With r²SCAN, we obtain for TiAl (P4/mmm) (L10 structure, in compression along [110], other stresses relaxed) (remark: past the first instability in r2SCAN) a transverse strain along [001] at 14% compressive strain of 6.6 %, a transverse strain along [001] at 16% compressive strain of 7.6 %, a transverse strain along [001] at 18% compressive strain of 7.8 %, a transverse strain along [001] at 20% compressive strain of 8.9 %, a transverse strain along [001] at 22% compressive strain of 9.9 % and a transverse strain along [001] at 24% compressive strain of 10.2 %. Calculations on the reaction cyclo[C(CHCH3)CHCHCHCH]* → cyclo[C(CHCH2)CHCHCHCH]* + H* on Al-terminated NiAl(100) with RPBE//rev-vdW-DF2 (remark: not checked against measurements) yield a ΔE_rxn (species adsorbed separately) of -0.23 eV. With r2SCAN molecular dynamics, we obtain for one impact of a neutral 35 eV Ar atom on unpassivated a-Al2O3 (at normal incidence, lateral offsets 0.79 Å from O (0.6 Å down from the top) and 0.88 Å from Al (1.2 Å down from the top), surface at 0 K) (remark: not checked against measurements; one trajectory, not a mean; a learned potential made the glass) a number of slab bonds broken and not re-formed between the remaining atoms after relaxation of 6 and a newly formed bond count in the slab among the atoms that remain, after relaxation of 9. Calculations on an intermediate species in the vapor-phase ligand exchange of ReF6 with BCl3 producing ReClF5 and BCl2F (doublet, both the original and the newly formed bonds present) with ωB97X-D3(BJ) yield a B-F bond distance (bond that forms during the reaction) of 1.48 Å and a Mayer bond order of the B–F bond formed in the reaction of 0.75. With rev-vdW-DF2, we obtain for the band of the Hf-Cl stretch of Cl bonded to Hf (mixed with the motion of the slab's own bonds; 3 modes per cell) at the reacting site after the step Al-O-H* + HfCl4 → Al-O-HfCl3* + HCl (earlier: AlMe3 monomer binds at O-H and loses Me as CH4, then H2O replaces the grafted group's Me with OH, releasing CH4 (twice)) on α-cristobalite SiO2(101) with 4.9 single silanols per nm² (1.6 nm² cell) (remark: the product may have lower forms) a ⟨d⟩ of the stretching bonds of 2.350 Å. Calculations on SiI2CH3* dissociation to SiICH3* + I* over Si-terminated HfSi(210) (lattice constants b < c < a) with rev-vdW-DF2 (remark: this method missed its lab check) yield an intrinsic activation energy of the surface step, from the adsorbed reactant of 0.05 eV. With rev-vdW-DF2, we obtain for NH_ad on the CoAl(110) facet terminated by both Al and Co and already bearing AlCl at a surface density of 6.6 nm⁻² (supercell area of 0.91 nm²) a net Bader charge of the adsorbate of -1.06 e, a change in surface work function after adsorption of -0.12 eV and a maximum harmonic vibrational wavenumber of the adsorbate of 3423 1/cm. With r2SCAN with a full core hole, we obtain for an O atom (neighbours Ga at 1.82 Å (which has 4 O), Zn at 1.90 Å (3 O), Zn at 1.95 Å (4 O); 3.13 Å from the defect) at an O vacancy (charge 0; the missing O was bonded to 3 Zn; nearest metals Zn at 1.6 Å, Zn at 1.7 Å, Zn at 2.1 Å, Zn at 3.0 Å and Zn at 3.0 Å) in amorphous In-Ga-Zn oxide (In:Ga:Zn = 1:1:4) (remark: such values missed their lab check; a learned potential made the glass) a defect-induced shift of the same atom's O K-edge onset of -0.33 eV and an E_centroid(with defect) − E_centroid(without defect) for the same atom's O K-edge absorption of 0.20 eV. With HSE06//r2SCAN+rVV10, we obtain for the removal of one surface atom as H2O(g) on HBr-adsorbed anatase TiO2(001) (10.9 HBr/nm², initially bare) (1.28 nm² supercell) (remark: not checked against measurements; a lower structure may exist; a rebuilt layer, which a real surface needn't reach; an upper bound; the starting surface has a lower form) a minimum removal energy over the sites sampled, any ligands coming from the surface of 0.45 eV. With ωB97X-D3(BJ), we obtain for the transition state of the gas-phase abstraction Rh(MeCp)(chd) + H → Rh(cyclo[CH2CHCHCHCHCH])(MeCp) + H2 (doublet path; chd: 1,3-cyclohexadiene) a C-H distance (breaking bond) of 1.25 Å, a breaking-bond C-H MBO of 0.60, a length of the forming H–H bond of 1.05 Å and a MBO(H–H) for the bond being formed of 0.36. With HISS, we obtain for a Nb substitutional on Zr (Nb(Zr)) in m-ZrO2 (μ_tot(q = 0) = 1 μB, μ_tot(q = -1) = 2 μB) (remark: such values missed their lab check) a vertical emission energy for radiative electron capture at charge state 0 of 0.17 eV and a vertical excitation energy from the defect level to the CBM, initial charge state -1 of 2.15 eV. Calculations on the S-for-N substitution at a threefold N bonded to three Ga, close to the interface between SiO2 and the polar faces of GaN (1.1 Å inside GaN from interface 2, SiO2/GaN on the (000-1) N face) with HSE (remark: one site in one model; a metastable level; the carrier is trapped on other atoms nearby; this method missed its lab check) yield a trap energy ET − EV for the +1/0 transition, with respect to the GaN valence band of 0.44 eV. Calculations on the O atom (of those within 4 Å) whose 1s level changes most at an O vacancy (charge +2) in amorphous In2O3 with r2SCAN ΔSCF (remark: not checked against measurements; a learned potential made the glass; some sites aren't minima in HSE06; some sites include a lasting rearrangement of the glass) yield an O 1s binding energy shift scatter (1σ, 29 sites) of 0.38 eV. Calculations on the loss of one H atom from adsorbed CH3CH2I to the Rh(111) surface, leaving CH3CHI* and H*, at an iodine precoverage of 5.0 atoms per nm² (supercell area of 1.01 nm²) with RPBE//rev-vdW-DF2 (remark: the clean surface's value is doubtful) yield a coverage-induced shift of the transition-state energy from its clean-surface value, both relative to the gas phase of 1.73 eV. Calculations on Zn/Mo co-substituted ZrO2 (monoclinic, P21/c) with cation fractions of 6.25% and 6.25%, respectively (unstressed, disorder represented by a single Zr28Zn2Mo2O64 quasirandom cell) with LDA (remark: not checked against measurements) yield a relative energy with respect to the ferroelectric Pca2_1 phase of -32.9 meV per formula unit. With BEEF-vdW on rev-vdW-DF2 geometries, we obtain for an ordered monolayer of the carboxylic acid C12H22O2 (R-COOH → RCOO* + ½ H2, R = undec-10-enyl) on clean aluminum (111) surface (molecular coverage 4.84 nm⁻², 1 per periodic cell) (remark: not checked against measurements) a surface work function prior to functionalisation of 4.32 eV.